First-principles data

PBE run on Nb5Ti in P2/m, cell parameters taken from ZrNb5 finished: mean distance to the nearest neighbour = 2.863 Å, mean distance from the Ti site to its 14 nearest neighbours = 3.089 Å
PBEsol run on NaCl-type SSn, under biaxial strain of +2% in the (001) plane, other dimensions fixed finished: mean distance to the nearest neighbour = 2.866 Å, shortest distance from S to its first shell of neighbours = 2.866 Å, longest distance from S to its first shell of neighbours = 2.923 Å
PBEsol run on CCdGeS in Pmm2, cell parameters taken from ZnGeCS finished: mean distance to the nearest neighbour = 2.040 Å, mean distance from the Cd site to its 2 nearest neighbours = 2.114 Å
PBE run on Ni2PtRuSi4 in Pm, under biaxial strain of +1.6% in the (001) plane, other dimensions fixed finished: mean distance to the nearest neighbour = 2.381 Å, shortest distance from Ni to its first shell of neighbours = 2.333 Å, longest distance from Ni to its first shell of neighbours = 2.889 Å